Task: estimate the r2SCAN ΔSCF result for an In atom (neighbours O at 2.07, 2.16, 2.18, 2.20 and 2.52 Å; H at 1.86 Å; nearest metal Ga at 3.01 Å; 1.86 Å from the defect) at an O vacancy holding one H (charge -1; as H on metal; the missing O was bonded to 3 In; nearest metals In at 1.9 Å, In at 2.0 Å, In at 2.2 Å, Zn at 3.0 Å and In at 3.1 Å) in InGaZnO$_{4}$ (amorphous) (remark: not checked against measurements; a learned potential made the glass; it may ionize in a larger cell; metals trap two of the electrons, and in HSE06 such forms are almost never as stable as charge +1; without the cell's charged background, about 0.2 eV higher per unit of positive charge).
Answer: XPS chemical shift ΔE$_{b}$ of the In 3d level relative to its mean in the defect-free film -0.07 eV